Simulation summary

- rhombohedral indium gallium zinc oxide (ZnInGaO₄) (R3m), As incorporated on the O sublattice (As_O), ordered structural model, O site with 1 Ga and 3 Zn nearest neighbors, q = -1: r²SCAN separation between the arsenic atom and each of its 3 nearest zinc atoms 2.28 Å, As–Zn stretching force constant for the 3 nearest Zn neighbors 9.4 eV/Å², shortest As–Ga interatomic distance 2.30 Å, As–Ga stretching force constant for the nearest Ga atom 10.5 eV/Å²